Computed values

With one-shot HSE06 on r2SCAN+rVV10 orbitals and geometries, we obtain for a free-standing (011) film of 8 cation layers cut from polar orthorhombic (Pca21) Hf0.5Zr0.5O2 (polar axis c, Hf and Zr in alternate planes, at -3% biaxial strain, with 1 × (OH⁻ added on the positive face and H⁺ added on the negative face) per 35 Å² cell) (remark: not checked against measurements; the bare film is only metastable; it may have no barrier to the lower form; only metastable) a ΔE per surface charge pair added by H2O uptake, vs. the bare slab (negative if favorable) of -4.059 eV.

Calculations on O on N's site with added H near the interface of Si3N4 on the polar faces of GaN (at a depth of 3.9 Å in GaN, measured from interface 1 between its Ga face (0001) and Si3N4) with HISS (remark: one site in one model; not checked against measurements) yield an E_bind(H) (relative to the isolated atom, ε_F at the VBM of GaN, positive if exothermic) of 3.26 eV, a binding energy with respect to free atomic hydrogen for a mid-gap Fermi level in GaN (positive means favourable) of 1.23 eV and an E_b vs. free H atom (E_F = E_c of GaN, > 0 if bound) of 2.29 eV.

With r2SCAN+rVV10, we obtain for the band of the rock of CH3 bonded to Si (the highest in wavenumber of 4 such; one mode per cell) at the reacting site after the step SiMe3(NMe2) → SiMe3* + NMe2* on adsorbate-free InP(110) (1.5 nm² surface cell) (remark: not checked against measurements; the product may have lower forms) an out-of-plane IR intensity per cell of 0.2 km/mol.

With r2SCAN, we obtain for one Cl atom replacing one O atom in amorphous In-Ga-Zn oxide (In:Ga:Zn atomic ratio 3:1:1) (first shell of the O site before the defect is introduced: Ga at 1.83 Å, In at 2.07 and 2.20 Å) (remark: a learned potential made the glass; not checked against measurements; one site in one model; includes a lasting rearrangement of the glass) a V_O filling energy per ½Cl2 (charge 0 vacant, +1 occupied, ε_F at the CBM, negative if energy is released) of -2.59 eV and a V_O filling energy per ½Cl2 (charge +2 vacant, +1 occupied, ε_F at the CBM, negative if energy is released) of -2.32 eV.